DFT results

Compound  Symmetry  System  Theory  Remark  Principal ¹¹B hyperfine value (smallest in size) [MHz]  Principal ¹¹B hyperfine value (middle in size) [MHz]  Principal ¹¹B hyperfine value (largest in size) [MHz]  Core-polarization part of the isotropic ¹¹B hyperfine coupling [MHz]
rock-salt magnesium oxide  -  complex formed by B substituting for Mg and B substituting for Mg, charge -1, spin 1/2, about C2v symmetry, nucleus: B with 2 O at 1.44 to 1.50 Å, 1 B at 1.55 Å and 1 Mg at 2.39 Å, part of the defect and with the most spin, mean of 2 alike  HSE06 hybrid DFT  in a test radical the isotropic part was over 25% off the all-electron value  -25.5  -27.6  54.2  -38.4
β-Si3N4  P63/m  B on Si's site next to Ti on Si's site, charge 0, spin 1/2, about Cs symmetry, nucleus: B with 4 N at 1.57 to 1.63 Å, part of the defect, 1.63 Å from the atom with the most spin  HSE06 hybrid DFT  in a test radical the isotropic part was over 25% off the all-electron value  -12.6  -17.9  -19.2  1.80
h-BN  P63/mmc  Mg on B's site, at the measured lattice, charge 0, spin 1/2, about C1 symmetry, nucleus: B with 3 N at 1.43 to 1.45 Å, 1.43 Å from the atom with the most spin  HSE06 hybrid DFT  in a test radical the isotropic part was over 25% off the all-electron value  -1.37  -15.1  -18.2  0.17
carbon  Fd-3m  complex formed by a substitutional B impurity and a substitutional N impurity, charge -1, spin 1/2, about Cs symmetry, nucleus: B with 1 N at 1.52 Å and 3 C at 1.57 to 1.59 Å, part of the defect, 2.73 Å from the atom with the most spin  HSE06 hybrid DFT  in a test radical the isotropic part was over 25% off the all-electron value  0.04  -3.75  -4.63  0.64